[r2SCAN+U+rVV10] potassium copper manganese bromide K₂CuMnBr₆ (I4/m): electron DOS mass mde = 2.3 m_e, effective density of states in the conduction band at 300 K = 8.9e+19 per cm³, separation between the lowest conduction band and the next one of the same spin = 3.52 eV, spin splitting between the conduction band edges = 2.79 eV, hole effective mass mp* = 0.76 m_e, valence-band density-of-states effective mass = 0.91 m_e
[DFT (r2SCAN)] Sr₂Sb₂O₂Se₃ (C2/m): electron DOS mass mde = 0.68 m_e, effective density of states in the conduction band at 300 K = 1.4e+19 per cm³, splitting between the lowest and second-lowest conduction bands = 0.62 eV, hole effective mass mp* = 0.37 m_e, valence-band density-of-states effective mass = 0.53 m_e, effective density of states in the valence band at 300 K = 9.7e+18 per cm³
[r2SCAN+rVV10] C16H14N4OS (P-1): electron DOS mass mde = 9.9 m_e, effective density of states in the conduction band at 300 K = 7.8e+20 per cm³, splitting between the lowest and second-lowest conduction bands = 0.21 eV, hole effective mass mp* = 7.3 m_e, valence-band density-of-states effective mass = 8.5 m_e, effective density of states in the valence band at 300 K = 6.3e+20 per cm³
[r2SCAN+rVV10] Ba3ThSe7 (Imm2): electron DOS mass mde = 1.6 m_e, effective density of states in the conduction band at 300 K = 5.2e+19 per cm³, splitting between the lowest and second-lowest conduction bands = 0.78 eV, hole effective mass mp* = 1.6 m_e, valence-band density-of-states effective mass = 2.9 m_e, effective density of states in the valence band at 300 K = 1.3e+20 per cm³